formula & space group & case & method & remark & result \\
\hline
copper dialuminide (CuAl$_{2}$) & I4/mcm, tetragonal & interstitial Cl diffusion, at the highest saddle for diffusion in three dimensions, Cl next to 2 Al and 2 Cu, host Al displaced off the lattice sites & r2SCAN & - & shortest Cl-Al distance 2.22 Å; shortest Cl-Cu distance 2.34 Å; distance of Cl from the nearest ideal Al site (a vacated one) 1.43 Å; length of Cl's hop 4.24 Å \\
reaction cyclo[CH2CH2CH2CHCHCH]* → chd* + H* on Mo/N-terminated β-Mo2N(001) & - & chd: 1,3-cyclohexadiene & RPBE//rev-vdW-DF2 & not checked against measurements & reaction energy (each species adsorbed separately) -0.23 eV \\
the reaction AlBr* → Al* + Br* on Al-terminated Al3Ta(110) & - & - & r2SCAN+rVV10//rev-vdW-DF2 & this method puts whole depositions too far uphill; the surface itself rearranges & reaction energy (each species adsorbed separately) -0.31 eV \\
adsorbed SiI$_{2}$ on Mo(111) & - & - & optB88-vdW//rev-vdW-DF2 & the same calculation in rev-vdW-DF2 missed its lab check on binding energies & harmonic free energy of adsorption at 10 Pa (200 °C) -2.73 eV; harmonic free energy of adsorption at 10 Pa (300 °C) -2.46 eV; harmonic free energy of adsorption at 10 Pa (400 °C) -2.20 eV \\
reaction of CH$_{3}$C(O)OOH with Ge(SiH$_{3}$)$_{3}$(SiH$_{2}$OH) in water to give CH$_{3}$COOH and Ge(SiH$_{3}$)$_{3}$(OSiH$_{2}$OH) & - & undissociated molecules at 1 mol/L in pure water, no explicit solvent & ωB97M-V/SMD//B3LYP-D4 & checked against only a few measurements & Gibbs energy of reaction at 25 °C -436.3 kJ/mol; electronic energy of reaction -442.8 kJ/mol \\
beryllium–scandium neutral-atom pair in isolation & - & lowest electronic state found, head-on collision, by centre-of-mass energy & scalar-relativistic r2SCAN & not checked against measurements & distance of closest approach (at 1000 eV) 0.2814 Å; distance of closest approach (at 3000 eV) 0.1594 Å \\
silanol-terminated SiO$_{2}$ (α-cristobalite, (101) face) with 4.9 single ≡Si–OH sites per nm² & - & N atom (in Cl2H2MoNO; bonded to 2 H and Mo; donating an H bond to O) of the adsorbed product of the step O-MoOCl3* + NH3 → O-MoOCl2(NH2)* + HCl (earlier: MoOCl4 binds at O-H and loses Cl as HCl), coverage 0.61 per nm² & PBEsol ΔSCF on r2SCAN+rVV10 geometries & not checked against measurements; the product may have lower forms; less sure, as electrons probably drifted into a level that the hole pulls down & core-level N 1s binding-energy shift (relative to N bonded to 3 H in gaseous NH3) -1.20 eV \\
reaction Ru(C2H4)Cp(CO)2* → RuCp(CO)2* + C2H4* on Ru(10-11) & - & - & harmonic transition-state theory on RPBE//rev-vdW-DF2 & DFT didn't follow the whole path & log10 of the backward rate constant in s⁻¹ (300 °C, per site at unit coverages) 4.1 \\
otherwise H-terminated Si(001)-2×1 & - & band of the antisymmetric Si-H stretch of SiH3 bonded to Ge (4 modes per cell) at the reacting site after the step Si2H6(g) → SiH3* + SiH3* (at neighbouring atoms of two dimers in one row (bare Ge and bare Ge)), 2.4 nm² cell & PBEsol & not checked against measurements; the product may have lower forms; rough, from few k-points & infrared intensity (per cell, summed over both in-plane directions) 360 km/mol \\
HfO2 & P21/c & baddeleyite structure, axes a < b < c, β = 100°, in biaxial tension in (001), equal strains in the plane, free along its normal & PBEsol & not checked against measurements; the crystal gives way abruptly & ideal biaxial strength (first peak of the true stress) 19.7 GPa; engineering biaxial strain at the peak stress 6 % \\
wurtzite-type AlN with zinc substituted on 8.33% and silicon on 8.33% of the cation sites & - & stress-free, one quasi-random Al40Zn4Si4N48 cell, uniform polarization reversal through the layered hexagonal structure & HSE06 on r2SCAN+rVV10 geometries & - & calculated band gap (at the transition state) 4.3 eV \\
non-crystalline InGaZnO$_{4}$ & - & O atom (bonded to 1 In and 2 Zn; 3.53 Å from the defect) at interstitial H (charge +1; as a hydroxyl; nearest metals Ga at 2.5 Å, Zn at 2.5 Å, Zn at 2.5 Å, Zn at 2.6 Å and Ga at 3.0 Å) & r2SCAN & such values missed their lab check; a learned potential made the glass & quadrupole coupling C_Q of ¹⁷O 3.30 MHz; field-gradient asymmetry η 0.37 \\
amorphous In-Ga-Zn oxide (In:Ga:Zn = 1:1:2) & - & O atom (of a hydroxyl; neighbours Zn at 2.03 Å (which has 4 O), Zn at 2.07 Å (4 O), In at 2.27 Å (6 O); H at 0.988 Å; 0.99 Å from the defect) at interstitial H (charge +1; as a hydroxyl; nearest metals Zn at 2.2 Å, Zn at 2.5 Å, Zn at 2.5 Å, In at 2.7 Å and Zn at 3.1 Å) & LAK with a full core hole on r2SCAN geometries & such values missed their lab check; a learned potential made the glass & shift of the onset of the O K-edge absorption (relative to the same atom without the defect) 2.21 eV; shift of the centroid of the O K-edge absorption (relative to the same atom without the defect) 1.06 eV \\
BPSG dielectric containing three boron and two phosphorus atoms per 14 silicon atoms (represented by Si$_{28}$B$_{6}$P$_{4}$O$_{75}$) & - & reaction P-O + HF → P-F + H-O of one molecule with one P-O bond, at one 1.56 Å bond picked as typical, with the attacked P bonded to 4 O, and the leaving O to 1 P and 1 Si at an angle of 134° to the bond & rev-vdW-DF2 on r2SCAN+rVV10 geometries & the same calculation in r2SCAN+rVV10 missed its lab check on reaction energies; the glass is a bond-switching model & reaction energy (from the free gas and the empty glass, negative if favourable) 0.59 eV \\
Si0.5Ge0.5(100)-(2×1), with one H on each dimer atom, then modified (added HCl: 4.9 per nm²) & - & recoil ejection of Cl from the surface, kick along the outward normal to the Cl atom, which has 1 Cl-Si bond to the surface and is outermost, 1.22 nm² cell at 0 K & RPBE on r2SCAN geometries & not checked against measurements & frozen-atom removal energy (to take neutral Cl far away with every atom frozen) 4.16 eV \\
Nd-substituted anatase TiO$_{2}$ with 2 Nd on the Ti sublattice and 1 vacancy on the O sublattice per 16 f.u. & - & lowest arrangement found, stress-free, space group P1 & DD-PBE0 on r2SCAN+rVV10 geometries & not checked against measurements; 4f levels left out & calculated band gap 3.7 eV \\
In-Zn-O in the amorphous phase (In:Zn at. ratio 1:3) & - & O atom (bonded to 1 In and 3 Zn; to 3 Zn without the defect; 3.71 Å from the defect) at interstitial H (charge -1; as a hydroxyl; nearest metals Zn at 2.4 Å, In at 2.5 Å, Zn at 2.6 Å, In at 2.6 Å and Zn at 2.8 Å) & HSE06 on r2SCAN geometries & such values missed their lab check; a learned potential made the glass; metals trap two of the electrons, and in HSE06 such forms are almost never as stable as charge +1; includes a lasting rearrangement of the glass & quadrupole coupling C_Q of ¹⁷O 1.56 MHz \\
Cu3Au & Pm-3m & superlattice intrinsic stacking fault on (111), with a shift of 1/3[-1-12], under 3% tensile strain along the plane's normal, counting the work against that constant stress & RPBE on r2SCAN geometries & the same calculation in r2SCAN missed its lab check & fault energy 26.9 mJ/m² \\
CH$_{3}$(ads) on Si-terminated TiSi$_{2}$(111), C54 phase & - & - & detailed balance with unit sticking on optB88-vdW//rev-vdW-DF2 & the same calculation in rev-vdW-DF2 missed its lab check on binding energies & log10 of the desorption rate constant in s⁻¹ (200 °C) -4.8; log10 of the desorption rate constant in s⁻¹ (300 °C) -1.2; log10 of the desorption rate constant in s⁻¹ (400 °C) 1.4 \\
gaseous AlF & - & name: aluminium monofluoride & B2GP-PLYP-D3(BJ)//ωB97X-D3(BJ) & - & vertical ionization energy 9.63 eV; adiabatic ionization energy 9.57 eV \\
SiO2 on Si(001) under 1.5% biaxial tension & - & Si atom (bonded to 3 O at 1.64 to 1.65 Å and 1 Si at 2.42 Å; 1.5 Å from the defect's centre; 1.3 Å into the amorphous SiO2 from the interface) at an O vacancy (charge 0; 2.6 Å into the amorphous SiO2 from the interface) in a stack & HSE06 & one small model of the interface & intrinsic-atomic-orbital (IAO) charge of Si (ground state) 1.37 e \\
α-alumina & R$\bar{3}$c, rhombohedral & F-F pair ($\mathrm{F_{O}}$–$\mathrm{F_{O}}$), charge -2, atom: F with 3 Al at 1.78 to 2.16 Å, 1 F at 2.13 Å and 1 O at 2.27 Å, part of the defect & HSE06 ΔSCF on r2SCAN geometries & such values missed their lab check, which had only other elements & core-level F 1s binding-energy shift (relative to F on O's site at charge +1) -3.48 eV \\
cyclo[C(CH$_{3}$)(SiCl$_{3}$)CHCHCHCH] on Si-terminated PtSi(011) (axes b < a < c) & - & - & RPBE//rev-vdW-DF2 & the same calculation in rev-vdW-DF2 missed its lab check & adsorption energy (negative if bound) -0.37 eV; formation energy (against CH4(g), SiH4(g), HCl(g) and H2(g)) 5.00 eV \\
rutile tin dioxide & P4$_{2}$/mnm, tetragonal & interstitial Mn diffusion, path: the lowest for long-range travel along one line, charge +3 & HSE06 & the supercell may bias an open shell's anisotropy; not checked against measurements & lowest principal value of the saddle's elastic dipole less the ground state's orientation average (positive if it expands the crystal) 0.7 eV; middle principal value of the saddle's elastic dipole less the ground state's orientation average (positive if it expands the crystal) 2.8 eV; highest principal value of the saddle's elastic dipole less the ground state's orientation average (positive if it expands the crystal) 2.8 eV \\
gaseous VF & - & name: vanadium monofluoride & ωB97M-V without VV10//ωB97X-D3(BJ) & - & dipole moment 3.41 D \\
bare (110) face of tungsten & - & full inhibitor layer of benzotriazole (bound by benzotriazole → C6H5N3*), 1.48 nm² cell, 2.0 molecules per nm² & r2SCAN+rVV10 & this method missed its lab check on layers' densities and losses; sensitive to the site & mean reaction energy per molecule -5.77 eV; reaction energy of putting back the most weakly held molecule -4.88 eV \\
gaseous PbF2 & - & name: lead difluoride & ωB97M-V//ωB97X-D3(BJ) & not checked against measurements & vertical ionization energy 11.65 eV; adiabatic ionization energy 11.43 eV; vertical electron affinity 1.11 eV; adiabatic electron affinity 1.27 eV; anion vertical detachment energy 1.43 eV \\
gaseous CoH(CO)⁺ & - & quartet, cation of: carbonylhydridocobalt & PBE0-D3(BJ)//ωB97X-D3(BJ) & a ground state's spin is unsure & electronic energy of the doublet relative to the quartet 0.20 eV \\
hydrogen interstitial (H_i) in a-In-Ga-Zn-O with In:Ga:Zn = 1:2:1 & - & 171-atom sample no. 7 & HSE06 & a learned potential made the glass; the activation energy is too high, to judge by measurements & long-range migration barrier from the deepest site (charge +1) 1.29 eV \\
dissociative electron attachment to gas-phase Cr(CO)$_{6}$ producing Cr(CO)$_{5}$⁻ and CO & - & - & B2GP-PLYP-D3(BJ)//ωB97X-D3(BJ) & not checked against measurements; spin-contaminated & thermochemical threshold energy at 0 K 0.26 eV \\
In-Ga-O in the amorphous phase (In:Ga at. ratio 3:1) & - & O atom (neighbours Ga at 1.89 Å (which has 4 O), In at 2.29 Å (5 O), In at 2.34 Å (5 O), In at 2.36 Å (6 O)), defect-free, quenched sample 2 & LAK ΔSCF on r2SCAN geometries & not checked against measurements; a learned potential made the glass & core-level O 1s binding-energy shift (relative to its element's mean in the defect-free film) 0.05 eV \\
loss of one H atom from adsorbed CH$_{2}$OH to the Al/Rh-terminated RhAl(110) surface, leaving CHOH* and H* & - & - & harmonic transition-state theory on RPBE//rev-vdW-DF2 & - & log10 of the forward rate constant in s⁻¹ (200 °C) 6.0; log10 of the forward rate constant in s⁻¹ (300 °C) 7.2; log10 of the forward rate constant in s⁻¹ (400 °C) 8.0; log10 of the backward rate constant in s⁻¹ (300 °C, per site at unit coverages) 6.4 \\